Simulation summary

compound  system  method  remark  ³⁵Cl NQCC [MHz]  integrated spin magnetization in the atom's Voronoi volume [electrons]
monoclinic zirconium dioxide  chlorine at the oxygen position next to silicon at the zirconium position, charge 0, spin 1/2, on the O site with 3 Zr at a mean 2.09 Å, about C1 symmetry, nucleus: Cl with 1 Si at 2.35 Å, 2 Zr at 2.54 Å and 1 O at 2.70 Å, part of the defect, 2.54 Å from the atom with the most spin  r2SCAN on HSE06 geometries  this charge is never the stable one  -20.2  0.009